Computed values

Ag2AlGaO4 (P-3m1, no. 164); PBEsol; incompressibility: 163 GPa
GaN2Y (P4/mmm, no. 123), using the YInN2 cell parameters; PBE; incompressibility: 102 GPa
NiPd (P4/nmm, no. 129); PBEsol; incompressibility: 210 GPa
AlN4Sc2Y (P2/m, no. 10); PBEsol; incompressibility: 201 GPa
Al5Cu (R-3c, no. 167); MACE-MPA-0 (machine-learned potential); incompressibility: 81 GPa
NbMo2CN2 (P-6m2); PET-OMAD-S (machine-learned potential); incompressibility: 327 GPa
AlGa2InSb4 (P3m1, no. 156); MACE-MPA-0 (machine-learned potential); incompressibility: 47 GPa
rock-salt ZrC (Fm-3m); PBEsol; incompressibility: 237 GPa; vs measured: bulk modulus 206 GPa (298 K)
pyrite iridium(IV) oxide; PBEsol; incompressibility: 328 GPa
carbon (P4_32_12, no. 96); non-SCC DFTB (tight binding); incompressibility: 384 GPa; vs measured: C (diamond, Fd-3m): bulk modulus 443 GPa (polycrystal, CVD diamond)
CSi9 (I-4m2, no. 119); SevenNet-l3i5 (machine-learned potential); incompressibility: 100 GPa
Li2Zn (P6/mmm, no. 191); LDA; incompressibility: 38 GPa
La2BiAl3O9 (P-3m1); PBE; incompressibility: 190 GPa
Cd6S4SeTe (P3m1, no. 156); PET-MAD-S 1.6 (machine-learned potential); incompressibility: 53 GPa
C3Nb2Ta (C2/m, no. 12), C2/m ordering; PET-OMat-S (machine-learned potential); incompressibility: 295 GPa
Al3As4Ga5P4 (R3m, no. 160); MACE-MPA-0 (machine-learned potential); incompressibility: 80 GPa